Formula  Symmetry  Method  Nearest neighbours (Cu–P) [Å]  Nearest neighbours (Sr–P) [Å]
Cu2P4Sr3  C2/m, monoclinic  r²SCAN  2.27  3.02